{"compound": "Al3Tb2Ge4", "space_group": "Cmce, orthorhombic", "method": "GGA-PBEsol", "shear modulus [GPa]": 47, "Young's modulus [GPa]": 118}
{"compound": "Ho2Te3", "space_group": "Fddd", "method": "r²SCAN", "shear modulus [GPa]": 23, "Young's modulus [GPa]": 58}
{"compound": "In3Hg2Ag3Te8", "space_group": "P-4, tetragonal", "method": "r²SCAN", "shear modulus [GPa]": 14, "Young's modulus [GPa]": 38}
{"compound": "schreibersite (triiron phosphide)", "method": "r²SCAN", "shear modulus [GPa]": 74, "Young's modulus [GPa]": 194}